Computed values

With HSEsol, we obtain for SbTe5 (P2/m) (remark: without LO-TO splitting) a highest-frequency Γ mode without LO–TO splitting of 153 cm⁻¹.
Calculations on trigonal PtAu2 (P-3m1, #164) with EAM (force field) (remark: without LO-TO splitting) yield a highest-frequency Γ mode without LO–TO splitting of 121 cm⁻¹.
With r²SCAN, we obtain for tetragonal Ca4AsBiO (I4mm, #107) (remark: without LO-TO splitting) a highest-frequency Γ mode without LO–TO splitting of 363 cm⁻¹.
Calculations on orthorhombic Ag2CuMg (Pmm2, #25) with r²SCAN (remark: without LO-TO splitting) yield a highest-frequency Γ mode without LO–TO splitting of 255 cm⁻¹.